We ran r2SCAN shifted to the HSE06 gap on MnGeOTe (space group P2₁/m, monoclinic) and found that its calculated energy difference ΔE (absorption onset minus band gap) is 0.72 eV, its direct absorption edge (α = 10 μm⁻¹) is 2.25 eV, its direct absorption coefficient at 589 nm is 4.8 per μm and its ideal PCE at 0.5 μm absorber thickness (direct transitions only) is 13.3 %.

When K₄Fe₂O₅ (space group P2₁/c, monoclinic) is calculated with r2SCAN+U, the hole mass along the b-axis is 5.7 m0, the hole effective mass at 19° from the a axis is 11 m0 and the valence-band hole effective mass at an angle of 19° to the reciprocal axis c* is 30 m0.

We ran r2SCAN+U on V₂MoO₆ (space group P4₂/mnm, tetragonal) and found that its ρ_calc is 5.22 g/cm^3.

When Ta3VB8 (space group P6/mmm) is calculated with r2SCAN, the EFG tensor eigenvalue Vzz for V is 1.20 ×10²¹ V/m², the asymmetry parameter η of the V EFG tensor is 0.15, the V quadrupolar coupling constant CQ (absolute value) is 1.51 MHz and the highest nuclear quadrupole resonance frequency of vanadium is 0.322 MHz.

When BaPd2SnSb (space group P4/nmm) is calculated with r2SCAN, the number of 5p electrons per barium atom in filled states is 6.0, the centroid of the occupied Ba 5p PDOS (EF = 0) is -13.62 eV, the number of 4d electrons per palladium atom in filled states is 9.4, the centroid of the occupied Pd 4d PDOS (EF = 0) is -3.18 eV, the number of 5s electrons per tin atom in filled states is 1.5 and the centroid of the occupied Sn 5s PDOS (EF = 0) is -7.49 eV.

We ran r2SCAN on La₂CoSn₂ (space group C2/m, monoclinic) and found that its EFG tensor eigenvalue Vzz for Co is 3.37 ×10²¹ V/m², its asymmetry parameter η of the Co EFG tensor is 0.44, its Co quadrupolar coupling constant CQ (absolute value) is 34.2 MHz and its highest nuclear quadrupole resonance frequency of cobalt is 7.19 MHz.

We ran r2SCAN on recoil-free γ-ray resonance absorption by iridium-193 in Ni₃Ir (space group C2/m, monoclinic) and found that its isomer shift at Ir nuclei with respect to a metallic Ir absorber is 1.04 mm/s.

We ran r2SCAN+U+rVV10 shifted to the HSE06 gap on Fe₂SnCl₈ (space group C2/m, monoclinic) and found that its calculated energy difference ΔE (absorption onset minus band gap) is 0.00 eV, its direct absorption edge (α = 10 μm⁻¹) is 2.54 eV, its direct absorption coefficient at 589 nm is 0.00 per μm and its ideal PCE at 0.5 μm absorber thickness (direct transitions only) is 12.9 %.

When NiPd₁₂Au₆ (space group R3̄, rhombohedral) is calculated with r2SCAN, the local magnetic moment on Ni is 1.36 μB.

We ran r2SCAN on Ra2CdRuO6 (space group Fm-3m) and found that its density of states at the Fermi energy is 0.51 per eV per atom.

We ran r2SCAN on ZrV₅Mo₆ (space group Immm, orthorhombic) and found that its ε2 at 0.5 eV excluding the intraband (Drude) term is 104, its ε2 at 0.75 eV excluding the intraband (Drude) term is 55, its ε2 at 1 eV excluding the intraband (Drude) term is 33, its ε2 at 1.25 eV excluding the intraband (Drude) term is 28, its ε2 at 1.5 eV excluding the intraband (Drude) term is 28 and its ε2 at 2 eV excluding the intraband (Drude) term is 28.

We ran r2SCAN on La₂ScRhPd₂Sn₃ (space group Amm2, orthorhombic) and found that its number of 4d electrons per rhodium atom in filled states is 8.4, its centroid of the occupied Rh 4d PDOS (EF = 0) is -2.46 eV, its number of 4d electrons per palladium atom in filled states is 9.3, its centroid of the occupied Pd 4d PDOS (EF = 0) is -3.36 eV, its number of 5s electrons per tin atom in filled states is 1.3 and its centroid of the occupied Sn 5s PDOS (EF = 0) is -7.51 eV.

We ran r2SCAN + SOC on CsMnIn₂Br₅ (space group I4/mcm, tetragonal) and found that its magnetocrystalline anisotropy constant is -0.052 MJ/m³ and its magnetocrystalline energy is -0.097 meV per magnetic atom.

When ZrNi₁₅In₄ (space group P4/mmm, tetragonal) is calculated with r2SCAN, the ρλ figure of merit along the worst transport axis is 37.4 ×10⁻¹⁶ Ω m² and the transport spin polarization Pt is 14 %.

When Ba₂CaAs₂ (space group P2₁/c, monoclinic) is calculated with r2SCAN+rVV10, the enthalpy of formation is -1.38 eV per atom.

When MgB₉N (space group R3̄m, rhombohedral) is calculated with HSE06, the calculated minimum direct energy gap is 2.43 eV and the calculated fundamental gap including spin–orbit effects is 2.37 eV.